Simulation summary

Formula & Functional & Depth of the first electron [eV] & Relaxation energy of the first electron [eV] & Optical depth of the first electron [eV] & Correlation energy U [eV] & Binding energy [eV] \\
\hline
Nb–V_O–Mg complex (threefold O site) in HfO2 at Δμ(O) = −4 eV & VASP (PBEsol, Makov-Payne) & 1.43 & 0.866 & 2.30 & 0.453 & 1.64 \\